DFT results

When the gas-phase dissociative ionization e⁻ + RuCpEt(CO) → RuCp(CO)⁺ + C2H5 + 2 e⁻ is calculated with PBE0-D3(BJ)//ωB97X-D3(BJ) (remark: not checked against measurements), the reaction threshold energy from thermochemistry at 0 K is 9.42 eV.
We ran ωB97M-V//ωB97X-D3(BJ) on the gas-phase dissociation InMe3(OMe2)⁺ → InMe2(OMe2) + CH3⁺ (remark: not checked against measurements) and found that its D(0 K) is 5.13 eV.
When Co replacing Zr in hexagonal ZrB₂ (P6/mmm, No. 191) is calculated with r²SCAN (remark: not checked against measurements; may not be converged with the cell's size), the solution energy of Co relative to bulk Co and bulk Zr is 4.59 eV.
We ran r²SCAN on an O atom (bonded to 1 In, 1 Ga and 2 Zn at 1.84 to 2.26 Å) in In-Ga-Zn oxide (amorphous, 3:1:2 metal atomic ratio) (defect-free, quenched sample 6) (remark: such values missed their lab check; a learned potential made the glass; the sign means little, as η is near 1) and found that its C_Q(¹⁷O) is 3.97 MHz and its asymmetry parameter η of the electric field gradient tensor is 0.99.
We ran scalar-relativistic MP2 on a pair of neutral Ag and La atoms in vacuum (lowest electronic state found, relative to the separate atoms) (remark: not checked against measurements) and found that its V(r = 1.2 Å) is 108.6 eV, its V(r = 1.3 Å) is 69.80 eV, its V(r = 1.4 Å) is 45.16 eV, its V(r = 2 Å) is 2.498 eV, its V(r = 2.2 Å) is -0.187 eV and its V(r = 2.4 Å) is -1.396 eV.
When a freestanding ZrO₂ membrane with (110) faces and 6 cation layers, derived from the tetragonal P42/nmc polymorph (indexed on a 3.6 × 3.6 × 5.2 Å cell, with 1 × (3 O replaced by 2 N) on each face per 26 Å² cell) is calculated with r2SCAN+rVV10 (remark: not checked against measurements; it may have no barrier to the lower form; only metastable), the mean cation–N bond length for 4-coordinate N on the higher-vacuum-level side is 2.21 Å, the average net Bader charge of N with 4 cation neighbors at the face with the higher E_vac is -1.73 e, the mean cation–O bond length for 2-coordinate O on the higher-vacuum-level side is 2.03 Å and the average net Bader charge of O with 2 cation neighbors at the face with the higher E_vac is -1.30 e.
We ran GGA-PBEsol on cubic RuSi (Pm3̄m, No. 221) (in tension along [111], other stresses relaxed) (remark: past the first instability in r2SCAN) and found that its true stress at 40% elongation is 21.5 GPa.
We ran GGA-PBEsol on Cl replacing O in cubic MgO (Fm3̄m, No. 225) (charge +1) and found that its separation between the chlorine atom and each of its 6 nearest magnesium atoms is 2.30 Å and its stretching force constant between chlorine and each of its 6 nearest magnesium atoms is 5.9 eV/Å².
When an O atom (bonded to 2 In and 2 Zn; to 2 In and 1 Zn without the defect; 3.51 Å from the defect) at an O vacancy holding one H (charge +1; as H on metal; the missing O was bonded to 1 In, 1 Ga and 1 Zn; nearest metals Ga at 1.5 Å, Zn at 2.4 Å, In at 3.3 Å, Zn at 3.4 Å and Zn at 3.4 Å) in low-density amorphous InGaZnO₄ (5.24 g/cm³) is calculated with HSE06 on r2SCAN geometries (remark: such values missed their lab check; a learned potential made the glass), the C_Q(¹⁷O) is 4.01 MHz.
When *AlFI₃ → *AlFI₂ + *I on the Al/Ir-terminated IrAl(110) facet is calculated with r2SCAN+rVV10//rev-vdW-DF2 (remark: the same calculation in rev-vdW-DF2 missed its lab check; a bond is so stretched that an adsorbate may be little more than its pieces; the saddle has no imaginary mode on a rigid slab; the barrier may be too low, as DFT didn't follow the whole path), the activation barrier relative to the adsorbed reactant is 0.06 eV.
When one CO molecule on free-standing graphene with a ten-atom hole (two fused rings) whose 8 rim atoms each carry one H is calculated with transition-state theory on RPBE-D3(0) on r2SCAN+rVV10 geometries (remark: not checked against measurements; rough, by a factor of ten or more; no tunnelling), the log10 of the permeation rate per pore in s⁻¹ from the gas at 1 bar and 25 °C is 6.0 and the log10 of the permeation rate per pore in s⁻¹ from the gas at 1 bar and 400 °C is 6.1.
When an O atom (bonded to 2 In and 2 Ga; 3.81 Å from the defect) at interstitial H (charge -1; as a hydroxyl; nearest metals Ga at 2.4 Å, In at 2.5 Å, Ga at 2.6 Å, In at 2.6 Å and In at 2.7 Å) in amorphous indium gallium oxide with an atomic In:Ga ratio of 2:1 is calculated with HSE06 on r2SCAN geometries (remark: such values missed their lab check; a learned potential made the glass; metals trap two of the electrons, and in HSE06 such forms are almost never as stable as charge +1; the sign means little, as η is near 1), the C_Q(¹⁷O) is 3.31 MHz.